Calculated properties

the aqueous cleavage of the Si-N bond of Si(NH2)2(OH)-NH2 (a cluster model of silicon nitride) by HF2⁻, 3 further explicit waters, etchant at 1 mol/L, associative path by B3LYP-D4/C-PCM (remark: this method missed its lab check; ωB97M-V's Si-N barriers are far below those from measured etch rates) → Gibbs free energy at 25 °C of the upper point relative to the lower point (points taken from the ωB97M-V barrier) 38.2 kJ mol⁻¹
O_i in a-In-Ga-Zn-O (In:Ga:Zn = 2:1:1), mean of the values at the individual sites by DD-PBE0 (remark: a learned potential made the glass; not checked against measurements, and a related check on crystals missed) → charge-state transition level (2-/0) under the CBM 1.22 eV, charge-state transition level (2-/0) referenced to the VBM 1.96 eV
Al(NMe2)3 adsorbed on bare Ir(111), molecular adsorption, coverage 0.98 nm⁻² by r²SCAN+rVV10 (remark: this method missed its lab check; counts from the monomer, though the vapour can be largely dimers) → adsorption energy E_ads (negative = exothermic) -3.92 eV
hydrogen interstitial in a-In2O3, 180-atom supercell, sample 7, EF at the CBM, referenced to ½H2 by HSE06 (relaxed in HSE06) (remark: a learned potential made the glass; not checked against measurements; corrected for the glass's own relaxation) → minimum formation energy among the sites for charge +1 -1.32 eV
vacuum-separated ZrO2 (001) slab containing 6 cation planes and constructed from the tetragonal structure (space group P42/nmc), Miller indices referred to a 3.6 × 3.6 × 5.2 Å cell, 3 H2O adsorbed per 26 Å² surface cell on each side by PBEsol on r²SCAN+rVV10 geometries (remark: the same calculation in r2SCAN+rVV10 missed its lab check; the film left that phase as it relaxed, and what it became depends on the search) → mean H2O uptake energy per molecule, relative to the adsorbate-free film (negative if downhill) -1.067 eV
reaction H2* + Cl* → HCl* + H* on Rh(111) precovered with 4.0 Cl per nm², 1.01 nm² surface supercell by rev-vdW-DF2 (remark: not checked against measurements; an adsorbed state may be short-lived) → reaction energy with each species adsorbed separately 0.69 eV
H-terminated Si(110) except at the reaction site, reaction Si2H6(g) → Si2H5* + H* (dissociative adsorption) at two top atoms that surface each other across a trough (bare Si and bare Si), surface cell area 1.25 nm² by RPBE//r²SCAN+rVV10 (remark: not checked against measurements) → binding energy before reaction (negative if bound) 0.17 eV, reaction energy relative to the separated reactants -1.77 eV
freestanding 1T-PtSe2 monolayer with one Se adatom by rev-vdW-DF2 → stable charge state at midgap Fermi level 0.00 e
layered hexagonal (held flat) AlN with O on 12.5% of the anion sites and compensating vacancies on 4.17% of the cation sites, stress-free, Al46N42O6 cell by r²SCAN+rVV10 (remark: not checked against measurements) → E − Ewz 181.6 meV per formula unit
gaseous FeCl2(CO)3, name: tricarbonyldichloroiron by ωB97M-V//ωB97X-D3(BJ) (remark: a ground state's spin is unsure) → triplet energy relative to the quintet (without ZPE) 0.26 eV, relative electronic energy of the singlet (quintet = 0) 0.40 eV
NH2 on α-cristobalite SiO2 (101) with 4.9 F per square nanometre, molecular adsorption, coverage 0.61 nm⁻² by ωB97M-V//r²SCAN+rVV10 (remark: not checked against measurements) → adsorption energy E_ads (negative = exothermic) -0.29 eV
the gas-phase abstraction Ni(tmeda)Cl2 + H → Ni(CH3N(CH2)CH2CH2N(CH3)CH3)Cl2 + H2, tmeda: tetramethylethylenediamine by ωB97M-V//ωB97X-D3(BJ) (remark: this method missed its lab check on activation energies; spin-contaminated) → ΔH‡(298 K) relative to separated reactants on the doublet surface 60.6 kJ mol⁻¹
amorphous In-Ga-Zn-O (In:Ga:Zn = 1:3:2), O atom (bonded to 1 In, 1 Ga and 1 Zn; 3.20 Å from the defect) at interstitial H (charge -1; as a hydroxyl; nearest metals Ga at 2.4 Å, Ga at 2.5 Å, Zn at 2.6 Å, Zn at 2.7 Å and In at 2.8 Å) by DFT (r2SCAN) (remark: such values missed their lab check; a learned potential made the glass; metals trap two of the electrons, and in HSE06 such forms are almost never as stable as charge +1) → ¹⁷O quadrupolar coupling constant C_Q 3.17 MHz, η (EFG) 0.30
e + BHF2 → F + BHF+ + 2e (dissociative ionization, gas phase) by PBE0-D3(BJ)//ωB97X-D3(BJ) (remark: not checked against measurements) → thermochemical threshold Eth(0 K) 15.33 eV
the gas-phase dissociative ionization e⁻ + AlH(nBu) → Al(nBu)⁺ + H + 2 e⁻ by B2GP-PLYP-D3(BJ)//ωB97X-D3(BJ) (remark: not checked against measurements) → thermochemical threshold Eth(0 K) 9.11 eV
freestanding 1T-SnSe2 monolayer with one Se adatom by rev-vdW-DF2 (remark: one charge is never the lowest in HSE06 (negative U); such values missed their lab check) → charge-state transition level (+/2+) referenced to the VBM -0.21 eV, charge-state transition level (+/2+) under the CBM 0.92 eV, absolute (+2/+1) transition level (vacuum level = 0) -6.38 eV, charge-state transition level (0/+) referenced to the VBM 0.10 eV, donor ionization energy (0/+) 0.61 eV, absolute (+1/0) transition level (vacuum level = 0) -6.07 eV